Simulation summary

[DFT (LDA)] Na3TaSe4 (space group #121): modulus of rigidity (Hill average) = 3.22 GPa, Hill-averaged Young's modulus = 9.26 GPa, elastic modulus C11 = 30.59 GPa, elastic modulus C12 = 21.94 GPa, elastic modulus C13 = 21.56 GPa
[PET-OMat-S (machine-learned potential)] VHg5Ag2 (space group I4/mmm): modulus of rigidity (Hill average) = 9.60 GPa, Hill-averaged Young's modulus = 27.28 GPa, elastic modulus C11 = 66.60 GPa, elastic modulus C12 = 55.80 GPa, elastic modulus C13 = 51.98 GPa, elastic modulus C33 = 64.69 GPa
[DFT-PBEsol] Rb2NiH4 (space group #139): modulus of rigidity (Hill average) = 7.13 GPa, Hill-averaged Young's modulus = 18.49 GPa, elastic modulus C11 = 21.85 GPa, elastic modulus C12 = 10.52 GPa, elastic modulus C13 = 10.37 GPa
[MACE-MPA-0 (machine-learned potential)] TaWN (space group #129): modulus of rigidity (Hill average) = 98.71 GPa, Hill-averaged Young's modulus = 268.3 GPa, elastic modulus C11 = 451.4 GPa, elastic modulus C12 = 300.6 GPa, elastic modulus C13 = 241.6 GPa, elastic modulus C33 = 403.7 GPa